Simulation summary

Compound & Space group & Theory & Energy of formation [eV per atom] & expt. \\
\hline
Zr6CoAl2 & P-62m & DFT-r2SCAN & -0.33 & - \\
InScTe$_3$ & R$\bar{3}$m & r2SCAN+rVV10 & -0.90 & - \\
V$_{15}$NbP$_{64}$ & C2 & DFT-r2SCAN & -0.44 & - \\
LaKSe$_4$ & P4/nbm & DFT-r2SCAN & -1.42 & - \\
RuCs$_2$O$_4$ & Pnma & r2SCAN+rVV10 & -1.53 & - \\
SnZr$_{15}$Ca$_{16}$O$_{48}$ & P$\bar{1}$ & r2SCAN0 & -3.58 & - \\
Al$_2$Pd$_5$ & Ibam & DFT-r2SCAN & -0.69 & - \\
V$_{15}$Zn$_{24}$BiO$_{64}$ & Cm & DFT-r2SCAN & -2.08 & - \\
CaSnO3 & Pnma & DFT-r2SCAN & -2.50 & - \\
AgAl7W12O48 & P1 & DFT-r2SCAN & -2.45 & - \\
Ba$_3$SiO$_5$ & I4/mcm & DFT-HSE06 & -2.97 & - \\
B1 LiBr & - & DFT-r2SCAN & -1.74 & formation enthalpy = -83.9 kcal/mol (NaCl type, 298 K) \\
B2 AlPt & - & DFT-r2SCAN & -0.98 & AlPt (P213): formation enthalpy = -47.95 kcal/mol (298 K) \\
SnAg$_4$Se$_5$ & P1 & r2SCANh & -0.21 & - \\
BaGeO3 & P212121 & DFT-r2SCAN & -2.48 & - \\
Hg2SeS & P-4m2 & r2SCAN+rVV10 & -0.21 & - \\
chalcopyrite CuGaS2 & I-42d & DFT-HSE06 & -0.73 & - \\
ZrHf$_{14}$PdO$_{32}$ & P1 & DFT-r2SCAN & -3.57 & - \\
HgMg$_{11}$Ba & C2/m & r2SCAN+rVV10 & -0.10 & - \\
ThCr2Si2-type Co$_2$ScSi$_2$ & - & DFT-r2SCAN & -0.72 & - \\
Ti$_2$Si$_2$O$_7$ & C2/m & r2SCAN+rVV10 & -3.10 & - \\
Ne$_{63}$Cl & Fm$\bar{3}$m & rev-vdW-DF2 & -0.01 & - \\
AlKSb$_4$ & Pnma & r2SCAN+rVV10 & -0.30 & - \\
In32GeP31 & P-43m & r2SCAN+rVV10 & -0.33 & - \\